When the cell's unreacted Si-H bonds (8, held in place) around the step BH3(g) → BH2* + H* (at two bonded surface atoms (bare Si and bare Si)) on otherwise H-passivated (110) surface of Si (1.3 nm² cell) is calculated with PBEsol Born charges (remark: not checked against measurements; rough, from few k-points), the total IR absorption intensity of these bonds' stretches in the step's initial state (E-field along the surface normal) is 58 km/mol. We ran PBEsol Born charges on the cell's unreacted O-H bonds (12, held in place) around the step O-H* + O-MoF5* → (O)2MoF4* + HF (earlier: MoF6 binds at O-H and loses F as HF) on hydroxylated α-Al2O3(0001), with 15.3 bridging OH per nm² (1.4 nm² cell) (remark: not checked against measurements; the product may have lower forms; rough, from few k-points) and found that its total infrared stretching intensity after the reaction step, polarised perpendicular to the surface is 88 km/mol. When the cell's unreacted O-H bonds (3, held in place) around the step O-H* + HfCl4 → O-HfCl3* + HCl on hydroxylated (101) face of α-cristobalite SiO<sub>2</sub> with 4.9 OH nm⁻² present as single silanols (1.6 nm² cell) is calculated with PBEsol Born charges (remark: not checked against measurements; the product may have lower forms; rough, from few k-points), the total infrared stretching intensity after the reaction step, polarised perpendicular to the surface is 29 km/mol. When the cell's unreacted Ge-H bonds (9, held in place) around the step GeH4(g) → GeH3* + H* (at two bonded surface atoms (bare Ge and bare Ge)) on otherwise H-passivated (110) surface of Ge (1.4 nm² cell) is calculated with PBEsol Born charges (remark: not checked against measurements; rough, from few k-points), the total IR absorption intensity of these bonds' stretches in the step's initial state (E-field along the surface normal) is 135 km/mol.